DFT results

crystal & symmetry & functional & total magnetic moment per atom [μ_B/atom] \\
\hline
Zr2Te3 & P-31c, no. 163 & r2SCAN & 0.00 \\